Calculated properties

When Ga2Ni3Sr [#191] is calculated with r2SCAN, the Bader partial charge averaged over Sr sites is 1.32 e, the Bader partial charge averaged over Ni sites is -0.44 e and the Bader partial charge averaged over Ga sites is 0.00 e.

We ran r2SCAN on Fe2Si [P4/mmm] and found that its interband imaginary permittivity ε″ at 3 eV is 18 and its interband imaginary permittivity ε″ at 5 eV is 6.6.

We ran r2SCAN on Tl2BaZnF6 [R-3] and found that its electron effective mass in the ab plane is 0.57 m0 and its electron effective mass m_e* along the c direction is 0.45 m0.

We ran r2SCAN on Al2Ir2Y [#139] and found that its average Bader volume of Y is 14.7 Å³, its average Bader volume of Ir is 31.3 Å³ and its average Bader volume of Al is 5.9 Å³.

We ran r2SCAN on PtMg2Sr2 [#15] and found that its Mg NQCC (absolute value) is 8.04 MHz and its highest nuclear quadrupole resonance frequency of magnesium is 2.30 MHz.

We ran r2SCAN on Ba2B6O13H4 [#4] and found that its stiffness matrix element C11 is 108 GPa, its stiffness matrix element C12 is 40.9 GPa, its stiffness matrix element C13 is 34.0 GPa, its stiffness matrix element C22 is 192 GPa, its stiffness matrix element C23 is 26.2 GPa and its stiffness matrix element C33 is 116 GPa.

When NpTl2KBr8 [#12] is calculated with r2SCAN+rVV10, the closest Np–Br contact distance is 2.74 angstrom, the closest Tl–Br contact distance is 2.78 angstrom and the closest K–Br contact distance is 3.17 angstrom.

We ran r2SCAN+rVV10 shifted to the HSE06 gap on Na2O2·8H2O [#15] and found that its n_∞ is 1.47, its ε_∞ is 2.15, its 589 nm refractive index is 1.48, its static electronic birefringence is 0.017, its Δn(589 nm) is 0.017 and its Abbe number is 75.